crystal, system, method, remark, result
pseudomorphic Nb/Pt(110), overlayer coverage Θ = 1 monolayer, r²SCAN+rVV10, the program warned about an electronic state; the slab's magnetism may be an artefact, work function 3.74 eV; shortest distance from the first layer to substrate Pt 2.64 Å; Bader charge per atom of the first layer 1.05 e; magnitude of the top layer's Hirshfeld spin moment per atom 0.72 μB; top layer's d-band centre relative to the Fermi level 0.11 eV
"F-adatom-covered TiSi(210) (Si-terminated, axes b < c < a)", surface cell area 0.97 nm², rev-vdW-DF2, "the surface itself rearranges; at best metastable in rev-vdW-DF2; may be far too high, as forms that rebuild the surface were set aside", work function (18.5 per nm²) 5.77 eV; mean Bader charge per adsorbate (18.5 per nm²) -0.80 e
"Cl-adsorbed Cu(110) (θ = 5.6 Cl/nm², initially adsorbate-free surface)", 0.72 nm² surface cell, rev-vdW-DF2//r²SCAN+rVV10, r2SCAN+rVV10 missed its lab check on level shifts, work function 6.02 eV; change in work function from the unmodified surface 1.29 eV
adlayer of Cp on Si-terminated hexagonal MoSi2(10-11), surface cell area 1.07 nm², rev-vdW-DF2, -, work function (0.9 per nm²) 4.23 eV; mean Bader charge per adsorbate (0.9 per nm²) -0.59 e; work function (1.9 per nm²) 3.94 eV; mean Bader charge per adsorbate (1.9 per nm²) -0.59 e; work function (2.8 per nm²) 3.92 eV; mean Bader charge per adsorbate (2.8 per nm²) -1.25 e